First-principles data

- Cu [Fm3̄m], Ag_Cu + H_i defect complex, cell with 108 lattice sites, defect–defect distance 2.05 Å, 4 bridging host atoms, H 5-fold coordinated to Cu: DFT-r2SCAN excess relaxation volume of the pair over the two separated defects combined 0.2 Å3, maximum displacement d_max of the host atoms 0.09 angstrom, Bader charge on Ag -0.13 e, minimum Ag-Cu distance 2.56 angstrom, offset Δr(Ag) from the lattice site 0.08 angstrom, Bader charge on H -0.26 e
- Ir [Fm3̄m], complex of substitutional Ti_Ir with off-centre O_Ir, 108-site supercell, pair separation 4.56 Å, lattice-site separation 3.85 Å, no common host neighbors, O coordinated by 3 Ir: DFT-r2SCAN excess relaxation volume of the pair over the two separated defects combined 0.2 Å3, maximum displacement d_max of the host atoms 0.11 angstrom, Bader charge on Ti 1.58 e, minimum Ti-Ir distance 2.69 angstrom, offset Δr(Ti) from the lattice site 0.02 angstrom, Bader charge on O -0.79 e
- Al [Fm-3m], Mn-H pair (Mn on Al's site and interstitial H), 108-site supercell, 1.73 Å apart, sharing 3 host neighbours, H beside 3 Al: DFT-r2SCAN excess relaxation volume of the pair over the two separated defects combined -0.4 Å3, maximum displacement d_max of the host atoms 0.09 angstrom, Bader charge on Mn -0.25 e, minimum Mn-Al distance 2.71 angstrom, offset Δr(Mn) from the lattice site 0.10 angstrom, Bader charge on H -1.03 e